* BiSb3Te6 (Imm2): DFT-PBEsol (remark: without LO-TO splitting) top optical phonon 140 cm⁻¹
* FePt4 (100) (I4/m, No. 87), 6.1 Å film: DFT-r2SCAN density of states within about 0.2 eV of the Fermi level 0.906 states/eV per atom, spin polarisation near the Fermi level -4.10 %, largest spin moment on one atom 3.606 μB
* Cd2GeSe4 (Fmm2): DFT-r2SCAN median energy of the optical transitions 5.208 eV
* WTi2IrO8 (Cmm2, No. 35), neutral V_O defect (site 3 of 4), 24-atom cell, from the pure elements: DFT-r2SCAN defect formation energy 4.28 eV
* Hf3Zr2S4Se6 (Cm, No. 8), sheet, 1 layer: sX-LDA calculated band gap 1.04 eV
* Sc6GaN7 (C2/m, No. 12), C_N defect (site 4 of 4), 1 in 21: PET-OMat-S (machine-learned potential) substitution energy 3.78 eV
* La2IrAgZn (P-1, No. 2), neutral Ag_Ir defect, 30-atom cell: rev-vdW-DF2 density of states within about 0.4 eV of the Fermi level 0.718 states/eV per atom
* Y4PtIn3 (P4/mmm): DFT-PBEsol density of states within about 0.2 eV of the Fermi level 0.580 states/eV per atom
* Ag4TeSe3S2 (Cm, No. 8): PET-OMat-S (machine-learned potential) elastic Debye temperature 191.5 K
* Ta3VO10 (P1, No. 1): DFT-PBEsol energy of formation -2.68 eV per atom
* Na2MnTeO6 (R3, No. 146), Fe_Mn defect, 1 in 4: HSE12s (remark: doubtful: the run may have ended in a false, metastable or unconverged electronic or spin state) calculated widest gap near the Fermi level 3.421 eV, calculated gap between filled and empty levels 3.421 eV, net spin moment of the cell 11 μB, largest spin moment on one atom 2.898 μB
* W4Mo3 (C2/m, No. 12): DFT-PBEsol lowest optical phonon at the zone centre (negative if imaginary) 144.8 cm⁻¹